Rh(111) surface step HCHO(a) → HCO(a) + H(a) (1.9 MeCp/nm² preadsorbed), cell cross-section 1.57 nm^2 by optB88-vdW//rev-vdW-DF2 (remark: the same calculation in rev-vdW-DF2 missed its lab check on clean surfaces' barriers; the clean surface's cell may differ in width) -> energy of the transition state less that on the clean surface, both relative to the gas -0.05 eV
(CH3)3CNH2* → CH3C(CH2)(CH3)NH2* + H* on Ru(0001) with 1.3 2,3-dimethylbutadiene molecules per nm² preadsorbed, 1.59 nm² cell, dmbd: 2,3-dimethylbutadiene by optB88-vdW//rev-vdW-DF2 (remark: the same calculation in rev-vdW-DF2 missed its lab check on clean surfaces' barriers; the clean surface's cell may differ in width) -> energy of the transition state less that on the clean surface, both relative to the gas 0.28 eV